rev-vdW-DF2 + harmonic transition-state theory run on outward diffusion of C at the Ru(10-11) surface, 1.5 C atoms/nm², from its most stable site up to 2.15 Å deep to that on the surface (remark: this method missed its lab check) finished: decadic logarithm of the 200 °C rate coefficient in s⁻¹ = 12.6, decadic logarithm of the 300 °C rate coefficient in s⁻¹ = 12.7, decadic logarithm of the 400 °C rate coefficient in s⁻¹ = 12.7
BEEF-vdW + harmonic transition-state theory on rescaled rev-vdW-DF2 geometries and vibrations run on inward migration of atomic carbon at the (111) surface of molybdenum, 1.9 C atoms/nm², from its most stable site up to 2.15 Å deep to that 2.15 to 4.3 Å deep (remark: the same calculation in rev-vdW-DF2 missed its lab check) finished: decadic logarithm of the 200 °C rate coefficient in s⁻¹ = -4.1, decadic logarithm of the 300 °C rate coefficient in s⁻¹ = -1.1, decadic logarithm of the 400 °C rate coefficient in s⁻¹ = 1.0
BEEF-vdW + harmonic transition-state theory on rescaled rev-vdW-DF2 geometries and vibrations run on O out-diffusion at the Al/Ru-terminated RuAl(110) surface, 1.3 O atoms/nm², from its most stable site up to 2.15 Å deep to that on the surface (remark: not checked against measurements; almost no barrier, so only a formal rate) finished: decadic logarithm of the 200 °C rate coefficient in s⁻¹ = 13.0, decadic logarithm of the 300 °C rate coefficient in s⁻¹ = 13.1, decadic logarithm of the 400 °C rate coefficient in s⁻¹ = 13.1
r2SCAN+rVV10 + harmonic transition-state theory on rescaled rev-vdW-DF2 geometries and vibrations run on inward diffusion of F at the Si-terminated TaSi2(10-12) surface, the most weakly bound atom of an adsorbed layer of 4.9 F atoms/nm² (5 per cell), with the others left on the surface, from its most stable site on the surface to that up to 2.15 Å deep (remark: not checked against measurements) finished: decadic logarithm of the 200 °C rate coefficient in s⁻¹ = -28.7, decadic logarithm of the 300 °C rate coefficient in s⁻¹ = -21.6, decadic logarithm of the 400 °C rate coefficient in s⁻¹ = -16.6
RPBE + harmonic transition-state theory on rescaled rev-vdW-DF2 geometries and vibrations run on inward diffusion of O at the Si-terminated ZrSi2(021) surface, axes c < a < b, 1.6 O atoms/nm², from its most stable site on the surface to that up to 2.58 Å deep (remark: not checked against measurements; a lower route may have been missed) finished: decadic logarithm of the 200 °C rate coefficient in s⁻¹ = -16.7, decadic logarithm of the 300 °C rate coefficient in s⁻¹ = -11.5, decadic logarithm of the 400 °C rate coefficient in s⁻¹ = -7.8
transition-state theory on r2SCAN+rVV10 run on SiO2 glass with six Si atoms per OH group (represented by Si36O75H6), reaction Si-O + HBr → Si-Br + H-O of one molecule with one Si-O bond, at one 1.64 Å bond picked for a low transition state, with the attacked Si bonded to 4 O, and the leaving O to 2 Si at an angle of 125° to the bond (remark: not checked against measurements; the glass is a bond-switching model; may be several orders of magnitude too high; the highest of 2 saddles; rough, as the saddle's unstable mode wasn't resolved; a higher saddle may lie on the way; no tunnelling or back reaction) finished: log10 of the rate constant in s⁻¹ from the pre-reaction complex at 25 °C = -9.4, base-10 logarithm of the per-bond reaction rate in s⁻¹ under equilibrium with the gas phase (p = 1 bar, T = 25 °C) = -9.4
transition-state theory on r2SCAN+rVV10 run on Si52N56H16 model of Si-rich a-SiN:H with 13% hydrogen content, reaction Si-H + NH3 → Si-NH2 + H2 of one molecule with one Si-H bond, at one 1.48 Å bond picked as typical, with the attacked Si bonded to H at 1.48, N at 1.75, N at 1.77 and Si at 2.41 Å, and the leaving H to 1 Si (remark: not checked against measurements; the glass is a bond-switching model; other bonds change too; may be several orders of magnitude too high; includes the molecule's move from another atom, where it may react more easily; no tunnelling or back reaction) finished: log10 of the rate constant in s⁻¹ from the pre-reaction complex at 25 °C = -18.8
transition-state theory on r2SCAN+rVV10 run on amorphous Y2O3, reaction Y-O + NH3 → Y-NH2 + H-O of one molecule with one Y-O bond, at one 2.19 Å bond picked for a low transition state, with the attacked Y bonded to 6 O, and the leaving O to 3 Y at angles of 113° and 124° to the bond (remark: not checked against measurements; a learned potential made the glass; other bonds change too; the search is unsure in glasses with a metal; the attacked bond doesn't fully break; no tunnelling or back reaction) finished: log10 of the rate constant in s⁻¹ from the pre-reaction complex at 400 °C = 12.1, log10 of the rate constant in s⁻¹ from the pre-reaction complex at 900 °C = 12.6
r2SCAN+rVV10 + harmonic transition-state theory on rescaled rev-vdW-DF2 geometries and vibrations run on H diffusion into the Al-terminated θ-CuAl2(001) surface, 1.4 H atoms/nm², from its most stable site on the surface to that up to 2.15 Å deep, no tunneling (remark: not checked against measurements) finished: decadic logarithm of the 200 °C rate coefficient in s⁻¹ = 3.2, decadic logarithm of the 300 °C rate coefficient in s⁻¹ = 4.9, decadic logarithm of the 400 °C rate coefficient in s⁻¹ = 6.1
transition-state theory on r2SCAN+rVV10 run on amorphous ZrSiO4 network, reaction Si-O + NH3 → Si-NH2 + H-O of one molecule with one Si-O bond, at one 1.67 Å bond picked for a low transition state, with the attacked Si bonded to 4 O, and the leaving O to 1 Si and 2 Zr at angles of 98° and 105° to the bond (remark: not checked against measurements; a learned potential made the glass; other bonds change too; may be several orders of magnitude too high; the search is unsure in glasses with a metal; includes the molecule's move from another atom, where it may react more easily; a higher saddle may lie on the way; no tunnelling or back reaction) finished: log10 of the rate constant in s⁻¹ from the pre-reaction complex at 25 °C = -4.3
transition-state theory on r2SCAN+rVV10 run on amorphous Hf2Si2O5N2 network, reaction Hf-O + H2 → Hf-H + H-O of one molecule with one Hf-O bond, at one 2.11 Å bond picked as typical, with the attacked Hf bonded to 4 O and 2 N, and the leaving O to 1 Si and 2 Hf at angles of 97° and 100° to the bond (remark: not checked against measurements; a learned potential made the glass; other bonds change too; the search is unsure in glasses with a metal; includes the molecule's move from another atom, where it may react more easily; no tunnelling or back reaction) finished: log10 of the rate constant in s⁻¹ from the pre-reaction complex at 400 °C = -3.8, log10 of the rate constant in s⁻¹ from the pre-reaction complex at 900 °C = 3.2
transition-state theory on r2SCAN+rVV10 run on amorphous GeS2, reaction Ge-S + NH3 → Ge-NH2 + H-S of one molecule with one Ge-S bond, at one 2.14 Å bond picked for a low transition state, with the attacked Ge bonded to 3 S, and the leaving S to 2 Ge at an angle of 100° to the bond (remark: not checked against measurements; a learned potential made the glass; may be several orders of magnitude too high; the attacked bond doesn't fully break; no tunnelling or back reaction) finished: log10 of the rate constant in s⁻¹ from the pre-reaction complex at 25 °C = -12.8, base-10 logarithm of the per-bond reaction rate in s⁻¹ under equilibrium with the gas phase (p = 1 bar, T = 25 °C) = -12.8
RPBE + harmonic transition-state theory on rescaled rev-vdW-DF2 geometries and vibrations run on inward diffusion of N at the Si-terminated hexagonal MoSi2(10-11) surface, the most weakly bound atom of an adsorbed layer of 9.8 N atoms/nm² (7 per cell), with the others left on the surface, from its most stable site up to 2.15 Å deep to that 2.15 to 4.3 Å deep (remark: not checked against measurements; the layer reconstructs the surface, and other reconstructions may be lower; a whole plane shifted sideways, so it may depend on the slab's size) finished: decadic logarithm of the 200 °C rate coefficient in s⁻¹ = -14.6, decadic logarithm of the 300 °C rate coefficient in s⁻¹ = -9.8, decadic logarithm of the 400 °C rate coefficient in s⁻¹ = -6.4
r2SCAN+rVV10 + harmonic transition-state theory on rescaled rev-vdW-DF2 geometries and vibrations run on inward diffusion of F at the Si-terminated NiSi2(111) surface, the most weakly bound atom of an adsorbed layer of 5.9 F atoms/nm² (3 per cell), with the others left on the surface, from its most stable site on the surface to that up to 2.58 Å deep (remark: not checked against measurements; a whole plane shifted sideways, so it may depend on the slab's size; the saddle leads to a state with another adatom moved) finished: decadic logarithm of the 200 °C rate coefficient in s⁻¹ = -36.5, decadic logarithm of the 300 °C rate coefficient in s⁻¹ = -28.0, decadic logarithm of the 400 °C rate coefficient in s⁻¹ = -22.1
RPBE + harmonic transition-state theory on rescaled rev-vdW-DF2 geometries and vibrations run on N out-diffusion at the Si/Ti-terminated Ti5Si3(0001) surface, the most weakly bound atom of an adsorbed layer of 10.4 N atoms/nm² (5 per cell), with the others left on the surface, from its most stable site up to 2.15 Å deep to that on the surface (remark: not checked against measurements; metastable, as a structure with one of the layer's atoms under the surface lies lower; the highest saddle may be that of a move along the surface; rough, as the saddle is mainly a motion of other atoms) finished: decadic logarithm of the 200 °C rate coefficient in s⁻¹ = -18.5, decadic logarithm of the 300 °C rate coefficient in s⁻¹ = -13.0, decadic logarithm of the 400 °C rate coefficient in s⁻¹ = -9.2
transition-state theory on r2SCAN+rVV10 run on fluorinated silica glass (SiOF) at 7 at.% F (simulated as Si36F8O68), reaction Si-F + H2S → Si-SH + HF of one molecule with one Si-F bond, at one 1.58 Å bond picked for a low transition state and for a low product, with the attacked Si bonded to 1 F and 3 O, and the leaving F to 1 Si (remark: not checked against measurements; the glass is a bond-switching model; may be several orders of magnitude too high; no tunnelling or back reaction) finished: log10 of the rate constant in s⁻¹ from the pre-reaction complex at 25 °C = -19.3, base-10 logarithm of the per-bond reaction rate in s⁻¹ under equilibrium with the gas phase (p = 1 bar, T = 25 °C) = -19.8
rev-vdW-DF2 + harmonic transition-state theory run on O diffusing outward at the Ir(100) surface, 1.7 O atoms/nm², from its most stable site up to 2.15 Å deep to that on the surface (remark: this method missed its lab check; the real surface reconstructs, unlike this one) finished: decadic logarithm of the 200 °C rate coefficient in s⁻¹ = 11.5, decadic logarithm of the 300 °C rate coefficient in s⁻¹ = 11.7, decadic logarithm of the 400 °C rate coefficient in s⁻¹ = 12.0
BEEF-vdW + harmonic transition-state theory on rescaled rev-vdW-DF2 geometries and vibrations run on inward transport of O at the Si-terminated C49-TiSi2(021) surface, axes a < c < b, the most weakly bound atom of an adsorbed layer of 4.9 O atoms/nm² (4 per cell), with the others left on the surface, from its most stable site up to 2.37 Å deep to that 2.37 to 4.73 Å deep (remark: not checked against measurements; the real surface would probably be partly covered by its own adatoms) finished: decadic logarithm of the 200 °C rate coefficient in s⁻¹ = -6.7, decadic logarithm of the 300 °C rate coefficient in s⁻¹ = -3.3, decadic logarithm of the 400 °C rate coefficient in s⁻¹ = -0.9
transition-state theory on r2SCAN+rVV10 run on amorphous MgSiO3, reaction Mg-O + H2 → Mg-H + H-O of one molecule with one Mg-O bond, at one 1.91 Å bond picked for a low transition state, with the attacked Mg bonded to 5 O, and the leaving O to 1 Si and 2 Mg at angles of 88° and 170° to the bond (remark: not checked against measurements; a learned potential made the glass; other bonds change too; may be several orders of magnitude too high; the search is unsure in glasses with a metal; rough, as the saddle's unstable mode wasn't resolved; the attacked bond doesn't fully break; no tunnelling or back reaction) finished: log10 of the rate constant in s⁻¹ from the pre-reaction complex at 25 °C = -11.6, base-10 logarithm of the per-bond reaction rate in s⁻¹ under equilibrium with the gas phase (p = 1 bar, T = 25 °C) = -15.6
RPBE + harmonic transition-state theory on rescaled rev-vdW-DF2 geometries and vibrations run on N diffusion toward the bulk at the (0001) face of Co in its ferromagnetic state, the most weakly bound atom of an adsorbed layer of 4.2 N atoms/nm² (2 per cell), with the others left on the surface, from its most stable site up to 2.15 Å deep to that 2.15 to 4.3 Å deep (remark: not checked against measurements) finished: decadic logarithm of the 200 °C rate coefficient in s⁻¹ = -1.3, decadic logarithm of the 300 °C rate coefficient in s⁻¹ = 1.2, decadic logarithm of the 400 °C rate coefficient in s⁻¹ = 2.9
BEEF-vdW + harmonic transition-state theory on rescaled rev-vdW-DF2 geometries and vibrations run on inward diffusion of S at the Si-terminated MnP-type RhSi(011) surface, axes b < a < c, 1.3 S atoms/nm², from its most stable site on the surface to that up to 2.15 Å deep (remark: not checked against measurements; rough, as the saddle is mainly a motion of other atoms; the saddle leads to a state with a displaced host atom) finished: decadic logarithm of the 200 °C rate coefficient in s⁻¹ = -29.5, decadic logarithm of the 300 °C rate coefficient in s⁻¹ = -22.2, decadic logarithm of the 400 °C rate coefficient in s⁻¹ = -17.1
transition-state theory on r2SCAN+rVV10 run on BPSG with an atomic ratio B:P:Si = 3:2:14 (modeled as Si28B6P4O75), reaction Si-O + HBr → Si-Br + H-O of one molecule with one Si-O bond, at one 1.62 Å bond picked for a low transition state, with the attacked Si bonded to 4 O, and the leaving O to 1 B and 1 Si at an angle of 123° to the bond (remark: not checked against measurements; the glass is a bond-switching model; may be several orders of magnitude too high; rough, as the saddle's unstable mode wasn't resolved; a higher saddle may lie on the way; no tunnelling or back reaction) finished: log10 of the rate constant in s⁻¹ from the pre-reaction complex at 25 °C = -7.5, base-10 logarithm of the per-bond reaction rate in s⁻¹ under equilibrium with the gas phase (p = 1 bar, T = 25 °C) = -9.6
rev-vdW-DF2 + harmonic transition-state theory run on O diffusing outward at the W(100) surface, 1.2 O atoms/nm², from its most stable site up to 2.15 Å deep to that on the surface (remark: this method missed its lab check) finished: decadic logarithm of the 200 °C rate coefficient in s⁻¹ = 4.8, decadic logarithm of the 300 °C rate coefficient in s⁻¹ = 6.1, decadic logarithm of the 400 °C rate coefficient in s⁻¹ = 7.1
RPBE + harmonic transition-state theory on rescaled rev-vdW-DF2 geometries and vibrations run on diffusion of O toward the bulk at the Si/Ti-terminated TiSi(210) surface, axes b < c < a, the most weakly bound atom of an adsorbed layer of 10.3 O atoms/nm² (10 per cell), with the others left on the surface, from its most stable site up to 2.15 Å deep to that 2.15 to 4.3 Å deep (remark: not checked against measurements) finished: decadic logarithm of the 200 °C rate coefficient in s⁻¹ = -16.8, decadic logarithm of the 300 °C rate coefficient in s⁻¹ = -11.6, decadic logarithm of the 400 °C rate coefficient in s⁻¹ = -7.9